formula & case & theory & remark & result \\
\hline
substitutional copper (Cu_Ga) with additional hydrogen near the a-Al$_2$O$_3$/a-InGaZnO$_4$ heterointerface & 1.9 Å into the amorphous InGaZnO4 from interface 1 & HSE06 & one site in one model; its depth differs with its charge & M$_{tot}$ (spin) for charge state +3 0.00 μ_B \\
wurtzite-type AlN doped with magnesium on 8.33% of the cation sites and oxygen on 8.33% of the anion sites & stress-free, one quasi-random Al44Mg4N44O4 cell & PBEsol & the same calculation in r2SCAN+rVV10 missed its lab check & in-plane optical dielectric constant (perpendicular to c) 4.43; extraordinary component of the high-frequency dielectric tensor, E ∥ c 4.65 \\
amorphous InGaZnO4 (cooled at 270 K/ps) & O atom (bonded to 1 In and 2 Ga at 1.89 to 2.14 Å), defect-free, quenched sample 6 & r2SCAN & such values missed their lab check; a learned potential made the glass & ¹⁷O C_Q 5.35 MHz; asymmetry parameter of the nuclear quadrupole interaction 0.21 \\
gas-phase ion-pair process e⁻ + SiF$_3$(NH$_2$) → SiF$_3$⁺ + NH$_2$⁻ + e⁻ & - & r2SCAN-D4//ωB97X-D3(BJ) & not checked against measurements & thermochemical reaction threshold ΔE(0 K) 13.51 eV \\
one Fe atom on a free-standing GaS monolayer missing one S atom from its upper face & - & rev-vdW-DF2 on r2SCAN+rVV10 geometries & not checked against measurements; leaving the opening costs more & barrier to cross the sheet from its most stable binding site 2.81 eV \\
reaction N2H4* → 2 NH2* on Ru(0001) precovered with 0.6 cymene per nm² & 1.59 nm² cell, cymene: p-cymene & RPBE//rev-vdW-DF2 & not checked against measurements & energy of reaction with all species adsorbed separately -1.73 eV \\
amorphous In-Zn oxide (In:Zn = 1:2) & O atom (bonded to 1 In and 3 Zn at 1.94 to 2.22 Å), defect-free, quenched sample 2 & HSE06 on r2SCAN geometries & such values missed their lab check; a learned potential made the glass & ¹⁷O C_Q 1.91 MHz \\
face-centered cubic Li & r2SCAN structure & PBEsol & - & Sharvin conductance per unit area through the (001) plane 0.747 ×10¹⁵ S/m²; Sharvin conductance per unit area through the (110) plane 0.795 ×10¹⁵ S/m²; Sharvin conductance per unit area through the (111) plane 0.779 ×10¹⁵ S/m² \\